Calculated properties

Q: What does DFT-r2SCAN give for Ca2CdIrO6 in R-3?
A: The site magnetic moment (max.) is 1.16 μB, the magnetisation μ_0M is 0.00 T and the energy advantage of parallel spin alignment over the best alternative arrangement is -26 meV per magnetic atom.